Crystal; Space group; Case; Method; Remark; Result
monoclinic hafnium dioxide; -; hydrogen-vacancy pair (Hᵢ–Vac_Hf), charge -3, C1 symmetry, local vibrational mode: the highest of 2, mainly a stretch of O-H; r2SCAN; rough, as the stretch pulls hard on its neighbours; "Δω_harm (H→D at the defect) -897.0 1/cm; harmonic H/D frequency ratio with the defect's H replaced by D 1.371; harmonic wavenumber shift Δν for ¹⁸O-for-¹⁶O substitution at one oxygen atom 0.99 Å from the defect's hydrogen -11.3 1/cm"
silicon-I; -; nitrogen-tin pair (Nᵢ–Sn_Si), charge +1, Cs symmetry, local vibrational mode: the 2nd highest of 3; r2SCAN; the structure may be metastable in r2SCAN; harmonic wavenumber shift Δν for ¹⁵N-for-¹⁴N substitution at the defect's nitrogen atom -19.4 1/cm
4H-SiC; P63mc; interstitial N next to interstitial O, 4H polytype, charge -1, Cs symmetry, local vibrational mode: the highest of 5, mainly a stretch of C-N; r2SCAN; -; "harmonic wavenumber shift Δν for ¹⁵N-for-¹⁴N substitution at the defect's nitrogen atom -26.3 1/cm; change in harmonic vibrational frequency when carbon-13 replaces one carbon-12 atom 1.42 Å from the defect's nitrogen -15.1 1/cm"